Computed values

The etch step (*O)3Si(CF3) + HCl(g) → (*O)2SiCl(CF3) + *OH (HCl breaking the Si-O back bond) on α-cristobalite SiO2(101) with 4.9 single silanols per nm² (1.63 nm² cell) was studied in transition-state theory on r²SCAN+rVV10 (remark: this method missed its lab check on barriers), where its base-10 logarithm of the reaction rate in s⁻¹ per unoccupied site, starting from the gaseous reactant at 1 Torr and 25 °C equals -19.7, its base-10 logarithm of the reaction rate in s⁻¹ per unoccupied site, starting from the gaseous reactant at 1 Torr and 250 °C equals -10.4, its base-10 logarithm of the reaction rate in s⁻¹ per unoccupied site, starting from the gaseous reactant at 1 Torr and 600 °C equals -5.3, its log10 of the rate constant in s⁻¹ for reaction from the adsorbed state at 25 °C equals -16.4, its log10 of the rate constant in s⁻¹ for reaction from the adsorbed state at 250 °C equals -4.4 and its log10 of the rate constant in s⁻¹ for reaction from the adsorbed state at 600 °C equals 1.9.

Within transition-state theory on rev-vdW-DF2//r²SCAN+rVV10, the ligand transfer F* + NbCl5 → Cl* + NbFCl4, which hands Cl to a top Hf atom (originally bonded to 5 F and 3 O) on fluorinated (-111) surface of monoclinic HfO₂ with 18.3 F atoms per nm² (1.31 nm² surface cell) (remark: r2SCAN+rVV10 missed its lab check on barriers; a higher saddle may lie on the way; the products lie above the transition state; the starting site has a lower form; the surface is metastable, as it has a lower form) is found to have a log10 of the rate per vacant site in s⁻¹ for barrier crossing from the gas phase, 1 Torr and 150 °C of -4.4, a log10 of the rate per vacant site in s⁻¹ for barrier crossing from the gas phase, 1 Torr and 250 °C of -3.7, a log10 of the rate per vacant site in s⁻¹ for barrier crossing from the gas phase, 1 Torr and 350 °C of -3.2, a log10 of the rate constant (s⁻¹) from the adsorbed state at 150 °C of 3.3, a log10 of the rate constant (s⁻¹) from the adsorbed state at 250 °C of 5.0 and a log10 of the rate constant (s⁻¹) from the adsorbed state at 350 °C of 6.1.

Within transition-state theory on ωB97M-V//r²SCAN+rVV10, the ligand transfer F* + Al(CH3)3 → CH3* + AlF(CH3)2, which hands CH3 to a top Al atom (originally bonded to 5 F) on amorphous-state AlF₃ (1.39 nm² surface cell) (remark: r2SCAN+rVV10 missed its lab check on barriers; a higher saddle may lie on the way; one site of one small amorphous model; the products lie above the transition state) is found to have a log10 of the rate per vacant site in s⁻¹ for barrier crossing from the gas phase, 1 Torr and 350 °C of 4.4, a log10 of the rate constant (s⁻¹) from the adsorbed state at 150 °C of 11.9, a log10 of the rate constant (s⁻¹) from the adsorbed state at 250 °C of 12.0 and a log10 of the rate constant (s⁻¹) from the adsorbed state at 350 °C of 12.2.

Within transition-state theory on RPBE//r²SCAN+rVV10, the ligand transfer F* + AlCl(CH3)2 → CH3* + AlFCl(CH3), which hands CH3 to a top Li atom (originally bonded to 5 F) on LiF(100) surface (1.18 nm² surface cell) (remark: r2SCAN+rVV10 missed its lab check on barriers; a higher saddle may lie on the way; a lower path may exist; the products lie above the transition state) is found to have a log10 of the rate per vacant site in s⁻¹ for barrier crossing from the gas phase, 1 Torr and 250 °C of -19.4, a log10 of the rate per vacant site in s⁻¹ for barrier crossing from the gas phase, 1 Torr and 350 °C of -16.5, a log10 of the rate constant (s⁻¹) from the adsorbed state at 150 °C of -15.7, a log10 of the rate constant (s⁻¹) from the adsorbed state at 250 °C of -10.5 and a log10 of the rate constant (s⁻¹) from the adsorbed state at 350 °C of -7.0.

The etch step (*Si)SiH2Cl + H2O(g) → *SiH + SiH2Cl(OH)(g) (H2O breaking the last Si-Si back bond) on Si(111) with one H on each top Si atom (1.15 nm² surface cell) was studied in transition-state theory on RPBE//r²SCAN+rVV10 (remark: r2SCAN+rVV10 missed its lab check on barriers), where its log10 of the rate per vacant site in s⁻¹ for barrier crossing from the gas phase, 1 Torr and 25 °C equals -20.7, its log10 of the rate per vacant site in s⁻¹ for barrier crossing from the gas phase, 1 Torr and 250 °C equals -10.8 and its log10 of the rate per vacant site in s⁻¹ for barrier crossing from the gas phase, 1 Torr and 600 °C equals -5.5.

Within transition-state theory on HSE06-D3(BJ)//r²SCAN+rVV10, the ligand transfer F* + Zn(CH3)2 → CH3* + ZnF(CH3), which hands CH3 to a top Zn atom (originally bonded to 4 F and 1 O) on surface-fluorinated wurtzite ZnO(10-10), θ(F) = 11.9 nm⁻² (1.34 nm² surface cell) (remark: r2SCAN+rVV10 missed its lab check on barriers; other bonds change too; the products lie above the transition state; the surface is metastable, as it has a lower form) is found to have a log10 of the rate per vacant site in s⁻¹ for barrier crossing from the gas phase, 1 Torr and 150 °C of 4.1, a log10 of the rate per vacant site in s⁻¹ for barrier crossing from the gas phase, 1 Torr and 250 °C of 3.6, a log10 of the rate per vacant site in s⁻¹ for barrier crossing from the gas phase, 1 Torr and 350 °C of 3.3, a log10 of the first-order rate constant in s⁻¹ for barrier crossing from an intermediate at 150 °C of 7.2, a log10 of the first-order rate constant in s⁻¹ for barrier crossing from an intermediate at 250 °C of 8.2 and a log10 of the first-order rate constant in s⁻¹ for barrier crossing from an intermediate at 350 °C of 8.9.

Within transition-state theory on HSE06-D3(BJ)//r²SCAN+rVV10, the ligand transfer F* + SiHCl(CH3)2 → Cl* + SiHF(CH3)2, which hands Cl to a top Al atom (originally bonded to 2 O and 2 F) on fluorinated alpha-Al₂O₃(0001), 10.2 F/nm² (1.37 nm² surface cell) (remark: r2SCAN+rVV10 missed its lab check on barriers; the starting site has a lower form) is found to have a log10 of the rate per vacant site in s⁻¹ for barrier crossing from the gas phase, 1 Torr and 150 °C of 3.1, a log10 of the rate per vacant site in s⁻¹ for barrier crossing from the gas phase, 1 Torr and 250 °C of 2.6, a log10 of the rate per vacant site in s⁻¹ for barrier crossing from the gas phase, 1 Torr and 350 °C of 2.3, a log10 of the rate constant (s⁻¹) from the adsorbed state at 150 °C of 6.7, a log10 of the rate constant (s⁻¹) from the adsorbed state at 250 °C of 7.7 and a log10 of the rate constant (s⁻¹) from the adsorbed state at 350 °C of 8.5.

The reaction In(CH3)3(g) + H* → In(CH3)2* + CH4(g) (exchange with a surface group; the molecule's C atom bonds to the surface group's H atom, and the rest of the molecule stays on the surface) at a surface Ga atom on H-covered (0001) surface of GaN (three-quarters of the surface atoms H-terminated, A = 1.05 nm² per cell) was studied in transition-state theory on RPBE//r²SCAN+rVV10 (remark: not checked against measurements; other bonds change too), where its log₁₀ of the rate of crossing the barrier from the gas, per free site, in s⁻¹, at p = 1 Torr and T = 700 °C equals -9.5, its log₁₀ of the rate of crossing the barrier from the gas, per free site, in s⁻¹, at p = 1 Torr and T = 900 °C equals -7.8 and its log₁₀ of the rate of crossing the barrier from the gas, per free site, in s⁻¹, at p = 1 Torr and T = 1100 °C equals -6.6.

The etch step (*N)2(*NH)GeF + HCl(g) → (*N)2GeClF···*NH2 (HCl adding across the Ge-N back bond (to *NH); Ge in place of the reacting Si atom) on β-Si3N4(0001) with 6.0 NH2 and 6.0 NH per nm² (1.50 nm² cell) was studied in transition-state theory on RPBE//r²SCAN+rVV10 (remark: r2SCAN+rVV10 missed its lab check on barriers; a higher saddle may lie on the way), where its base-10 logarithm of the reaction rate in s⁻¹ per unoccupied site, starting from the gaseous reactant at 1 Torr and 250 °C equals -4.9 and its base-10 logarithm of the reaction rate in s⁻¹ per unoccupied site, starting from the gaseous reactant at 1 Torr and 600 °C equals -1.9.

Within transition-state theory on HSE06-D3(BJ)//r²SCAN+rVV10, the reaction Ga(CH3)3(g) + H* → Ga(CH3)2* + CH4(g) (exchange with a surface group; the molecule's C atom bonds to the surface group's H atom, and the rest of the molecule stays on the surface) at a surface P atom on H-covered 2×2 In₀.₅Ga₀.₅P(001) surface (each dimer carrying one hydrogen atom, supercell area 1.28 nm²) (remark: not checked against measurements; one random arrangement of the alloy) is found to have a log₁₀ of the rate of crossing the barrier from the gas, per free site, in s⁻¹, at p = 1 Torr and T = 400 °C of 1.0, a log₁₀ of the rate of crossing the barrier from the gas, per free site, in s⁻¹, at p = 1 Torr and T = 550 °C of 0.9, a log₁₀ of the rate of crossing the barrier from the gas, per free site, in s⁻¹, at p = 1 Torr and T = 700 °C of 0.9, a log10 of the rate constant in s⁻¹ from the adsorbed state at 400 °C of 5.5, a log10 of the rate constant in s⁻¹ from the adsorbed state at 550 °C of 6.8 and a log10 of the rate constant in s⁻¹ from the adsorbed state at 700 °C of 7.7.

Within transition-state theory on r²SCAN+rVV10, the reaction GeH4(g) + H* → GeH3* + H2(g) (exchange with a surface group; the molecule's Ge atom gives one of its own H atoms to the leaving group, and takes the surface's) at a surface Ge atom next to Si on H-covered Si(001)-2×1 (2.36 nm² surface cell) (remark: not checked against measurements) is found to have a log₁₀ of the rate of crossing the barrier from the gas, per free site, in s⁻¹, at p = 1 Torr and T = 400 °C of -9.4, a log₁₀ of the rate of crossing the barrier from the gas, per free site, in s⁻¹, at p = 1 Torr and T = 600 °C of -6.0, a log₁₀ of the rate of crossing the barrier from the gas, per free site, in s⁻¹, at p = 1 Torr and T = 800 °C of -3.8 and a log₁₀ of the rate of crossing the barrier from the gas, per free site, in s⁻¹, at p = 1 Torr and T = 1000 °C of -2.3.

The etch step CH3Cl(g) → CH3 (on 1 Ni) + Cl (on 1 Ni) (CH3Cl breaking its C-Cl bond) on NiO (100) surface, no adsorbates (1.38 nm² surface cell) was studied in transition-state theory on r²SCAN+rVV10 (remark: not checked against measurements; a structure isn't fully relaxed; its electronic state is in doubt; no Hubbard U), where its log10 of the rate per vacant site in s⁻¹ for barrier crossing from the gas phase, 1 Torr and 25 °C equals -14.8, its log10 of the rate per vacant site in s⁻¹ for barrier crossing from the gas phase, 1 Torr and 250 °C equals -6.8, its log10 of the rate per vacant site in s⁻¹ for barrier crossing from the gas phase, 1 Torr and 600 °C equals -2.2, its log10 of the rate constant (s⁻¹) from the adsorbed state at 25 °C equals -13.9, its log10 of the rate constant (s⁻¹) from the adsorbed state at 250 °C equals -1.9 and its log10 of the rate constant (s⁻¹) from the adsorbed state at 600 °C equals 4.7.